Computed values

According to r2SCAN on HSE06 geometries, the Y–Mg complex (Y_Hf–Mg_Hf) in m-HfO2 (charge 0, spin 1/2, about C1 symmetry, nucleus: Mg with 6 O at 1.98 to 2.30 Å, part of the defect, 2.3 Å from the atom with the most spin) (remark: the isotropic part lacks core polarization) has an isotropic HFCC of magnesium-25 of 0.65 MHz and an anisotropic ²⁵Mg hyperfine coupling constant b (A∥ = a + 2b) of -0.24 MHz.

At the DFT-HSE06 level, Pd on Mg's site in MgO (Fm-3m) (charge -1, spin 1/2, about D4h symmetry, nucleus: Mg with 6 O at 1.92 to 2.13 Å, 4.3 Å from the atom with the most spin, mean of 2 alike) (remark: the isotropic part lacks core polarization) shows an isotropic HFCC of magnesium-25 of 0.48 MHz and an anisotropic ²⁵Mg hyperfine coupling constant b (A∥ = a + 2b) of -0.03 MHz.

According to r2SCAN on HSE06 geometries, the Mg–Ga complex (Mg_Al–Ga_Al) in wurtzite AlN (P63mc) (charge 0, spin 1/2, about Cs symmetry, nucleus: Mg with 4 N at 1.99 to 2.24 Å, part of the defect, 2.24 Å from the atom with the most spin) (remark: the isotropic part lacks core polarization) has an isotropic HFCC of magnesium-25 of 6.60 MHz and an anisotropic ²⁵Mg hyperfine coupling constant b (A∥ = a + 2b) of -1.49 MHz.

At the r2SCAN on HSE06 geometries level, the Mg–Mg complex (Mg_Ga–Mg_Ga) in beta-Ga2O3 (charge +1, spin 3/2, on the Ga site with 6 O at a mean 2.00 Å and the Ga site with 6 O at a mean 2.00 Å, about C1 symmetry, nucleus: Mg with 6 O at 2.01 to 2.15 Å, part of the defect, 3.58 Å from the atom with the most spin) (remark: the isotropic part lacks core polarization) shows an isotropic HFCC of magnesium-25 of 0.63 MHz and an anisotropic ²⁵Mg hyperfine coupling constant b (A∥ = a + 2b) of -0.04 MHz.

According to DFT-HSE06, the P–Mg complex (P_Si–Mg_Si) in β-Si3N4 (P63/m) (charge +1, spin 1, about C1 symmetry, nucleus: Mg with 4 N at 1.91 to 1.98 Å, part of the defect, 1.98 Å from the atom with the most spin) (remark: the isotropic part lacks core polarization) has an isotropic HFCC of magnesium-25 of 3.26 MHz and an anisotropic ²⁵Mg hyperfine coupling constant b (A∥ = a + 2b) of 0.11 MHz.

At the DD-PBE0 on HSE06 geometries level, Ga on Si's site next to Mg on Si's site in 4H-SiC (P63mc) (4H polytype, charge 0, spin 3/2, on the hexagonal site of Si and the quasi-cubic site of Si, about Cs symmetry, nucleus: Mg with 4 C at 2.08 to 2.17 Å, part of the defect, 2.08 Å from the atom with the most spin) (remark: the isotropic part lacks core polarization) shows an isotropic HFCC of magnesium-25 of 6.96 MHz and an anisotropic ²⁵Mg hyperfine coupling constant b (A∥ = a + 2b) of 0.47 MHz.

According to PBEsol on HSE06 geometries, the Y–Mg complex (Y_Zr–Mg_Zr) in baddeleyite (ZrO2) (charge 0, spin 1/2, about C1 symmetry, nucleus: Mg with 6 O at 1.98 to 2.30 Å, part of the defect, 2.3 Å from the atom with the most spin) (remark: the isotropic part lacks core polarization) has an isotropic HFCC of magnesium-25 of 0.14 MHz and an anisotropic ²⁵Mg hyperfine coupling constant b (A∥ = a + 2b) of -0.27 MHz.